Calculated properties

With DFT (r2SCAN), we obtain for GaPdBa (001) (P2₁3, cubic) (d_slab = 10.2 Å) a surface formation energy of 0.74 J m-2. With DFT-PBEsol, we obtain for AlNb₂C MAX phase (P6₃/mmc, hexagonal) an electronic density of states near the Fermi level (within about 0.4 eV) of 0.356 states/eV per atom. Calculations on Mg substituting for Bi in AuBiOS (Cmme) (1 in 8) with DFT-PBEsol yield an electronic density of states near the Fermi level (within about 0.4 eV) of 0.129 states/eV per atom. With r2SCAN-L, we obtain for GaRh₆V (P4/mmm, tetragonal) an electronic density of states near the Fermi level (within about 0.4 eV) of 0.888 states/eV per atom. With vdW-DF-cx, we obtain for AgF₂ (101) (I4/mcm, tetragonal) (d_slab = 6.1 Å) a surface formation energy of 0.42 J m-2. With TM, we obtain for Co₂ErSi₂ (I4/mmm, tetragonal) (remark: doubtful: it includes the strain energy of another functional's geometry) a formation energy per atom of -0.84 eV per atom. Calculations on Mn incorporated on the As sublattice (4-fold site) in Cd₂GeAs₄ (Pnma, orthorhombic) (substituted fraction x = 1/16) with DFT-PBEsol (remark: doubtful) yield a substitutional energy of 2.27 eV. Calculations on Ir substituting for Ti in geikielite (MgTiO3) (R-3) (1 in 8) with PBEsol+SOC (remark: doubtful) yield a total spin moment ms of the cell of 0.295 Bohr magnetons, a maximum local spin moment of 0.192 Bohr magnetons and a highest atom-resolved orbital moment mL in absolute value of 0.345 Bohr magnetons. Calculations on a two-dimensional (2D) nanosheet of ordered Hf₀.₅Ti₀.₅S₀.₅Se₁.₅ (Pm, monoclinic) (1L nanosheet) with HISS+SOC (remark: doubtful: this k-mesh is coarse for a metal) yield an ionisation energy of 6.05 eV. Calculations on a film with its surfaces parallel to the (101) planes of AlRh₅ (approximately 11 Å thick, {331} in cubic notation, with iridium replacing the outermost rhodium) with hybrid DFT (HSE06) yield a calculated VBM–CBM gap of 0.00 eV. Calculations on SnRuCa (100) (P4/nmm, tetragonal) (d_slab = 6.8 Å) with DFT (r2SCAN) yield a mean distance to the closest neighbouring atom of 2.714 Å, a slab thickness d between the centres of the outermost atoms of 4.631 Å and a closest atom–atom distance of 2.578 Å. Calculations on B incorporated on the C sublattice (next to 3 Ge and 1 Si) in Ge₃SiC (Cm, monoclinic) (substituted fraction x = 1/6) with GFN1-xTB (tight binding) yield an electronic density of states near the Fermi level (within about 0.4 eV) of 0.105 states/eV per atom. Calculations on Al₄In₂P₃As₃ (P3m1, trigonal) with hybrid DFT (HSE06) yield a calculated largest eigenvalue gap in the neighborhood of the Fermi level of 1.668 eV and a calculated occupied-unoccupied gap of 1.668 eV. With hybrid DFT (HSE06), we obtain for Hf substituting for Y (14-fold site) in Y3ZrRh4 (P4/mmm) (1 in 12) an electronic density of states near the Fermi level (within about 0.4 eV) of 0.459 states/eV per atom. With DFT (LDA), we obtain for GaIn₂Mg₃ (010) (Cmmm, orthorhombic) (d_slab = 20.4 Å) an electron work function of 4.04 eV. With AM05, we obtain for Pb incorporated on the Al sublattice in AlAgS₂ (P3m1, trigonal) (substituted fraction x = 1/9) (remark: doubtful: it includes the strain energy of another functional's geometry) a substitutional energy of 3.04 eV. With DFT-PBEsol, we obtain for a neutral Fe-on-Si antisite defect in Fe₆BSi₂ (P31m, trigonal) (simulation box of 27 atoms) (remark: doubtful) an electronic density of states near the Fermi level (within about 0.4 eV) of 0.796 states/eV per atom, a spin polarization near the Fermi level of -24.45 %, a total spin moment ms of the cell of 31.95 Bohr magnetons and a maximum local spin moment of 2.299 Bohr magnetons. Calculations on Au incorporated on the vanadium sublattice in MAX-phase GaV₂C (substituted fraction x = 1/16) with rev-vdW-DF2 yield an electronic density of states near the Fermi level (within about 0.4 eV) of 0.625 states/eV per atom. Calculations on Heusler Fe₂MnGe (110) (d_slab = 6.0 Å) with hybrid DFT (HSE06) yield a calculated VBM–CBM gap of 0.00 eV. Calculations on P incorporated on the N sublattice in VLaN₂ (P3₁, trigonal) (substituted fraction x = 1/18) with DFT (LDA) yield an electronic density of states near the Fermi level (within about 0.4 eV) of 0.598 states/eV per atom. Calculations on Cd incorporated on the La sublattice in T′-phase CuLa₂O₄ (substituted fraction x = 1/10) with DFT (r2SCAN) yield an electronic density of states near the Fermi level (within about 0.4 eV) of 0.431 states/eV per atom. Calculations on Zn incorporated on the Al sublattice (site 1 of 2) in Al₂Ga₃InP₆ (Pmm2, orthorhombic) (substituted fraction x = 1/4) with DFT (r2SCAN) yield a lattice parameter a of 3.890 Å, a lattice constant b of 3.891 Å, a cell length c of 16.72 Å, an avg. dopant–NN distance (4 neighbors) of 2.361 Å and a lattice volume change on a per-atom basis of -0.334 %. Calculations on Cl incorporated on the S sublattice (site 5 of 5) in ordered SnS₁.₂₅Se₀.₂₅Te₀.₅ (Pm, monoclinic) (substituted fraction x = 1/10) with HSE06+D3(BJ) yield an electronic density of states near the Fermi level (within about 0.4 eV) of 0.171 states/eV per atom. Calculations on a neutral P vacancy (next to 7 Mg) in CaMg5P4 (P-3m1) (40-atom cell) with hybrid DFT (HSE06) (remark: doubtful) yield a calculated largest eigenvalue gap in the neighborhood of the Fermi level of 0.986 eV, a total spin moment ms of the cell of 0.500 Bohr magnetons and a maximum local spin moment of 0.017 Bohr magnetons. Calculations on P incorporated on the S sublattice (next to 6 Sr) in ordered Sr₀.₇₅Ca₀.₂₅S (P4/mmm, tetragonal) (substituted fraction x = 1/16) with r2SCAN+D4 yield a total spin moment ms of the cell of 1 Bohr magnetons and a maximum local spin moment of 0.625 Bohr magnetons. With DFT (LDA), we obtain for RbC₂N₂I₃ (Pmmn, orthorhombic) a calculated largest eigenvalue gap in the neighborhood of the Fermi level of 2.958 eV and a calculated occupied-unoccupied gap of 2.958 eV. With rev-vdW-DF2, we obtain for SnS₂ (C2/m, monoclinic) an atomic volume of 23.0 Å3/atom. Calculations on a neutral Ni-on-Ge antisite defect in Sn₂NiSrGe (I4mm, tetragonal) (25 atoms per supercell, pure elements as reference) with DFT (r2SCAN) yield a formation energy of 0.98 eV. Calculations on the (10-10) surface of KCoCl3 (P63/mmc) (11.8 Å film) with SCAN+rVV10 yield a maximum local spin moment of 2.638 Bohr magnetons. With DFT (r2SCAN), we obtain for CuIn4AlO8 (F-43m) a lattice parameter a of 8.867 Å. With DFT (r2SCAN), we obtain for the neutral Ni vacancy in Ni₄MgP₂ (P4₂/mnm, tetragonal) (simulation box of 28 atoms) a mean outward NN displacement Δr around the defect of -0.018 Å and a maximum host-atom displacement Δr_max of 0.069 Å. With EAM (force field), we obtain for Mo₅Ta₄Ti (P4/mmm, tetragonal) an atomic volume of 16.6 Å3/atom.